Simulation summary

PBEsol predicts that Y8BTe4Se3 (R-3m) has a density of states within about 0.4 eV of the Fermi level of 0.353 states/eV per atom.